Simulation summary

We ran DFT-PBEsol on the band of the O-H stretch of OH bonded to Si (one mode per cell) at the reacting site before the step Hf-O-H* + ZrCl4 → Hf-O-ZrCl3* + HCl (earlier: HfCl4 binds at O-H and loses Cl as HCl, then H2O replaces the grafted group's Cl with OH, releasing HCl (three times)) on SiO2(101) (α-cristobalite, 4.9 single silanols/nm²) (1.6 nm² surface cell) and found that its average length of the stretching bonds is 0.975 angstrom.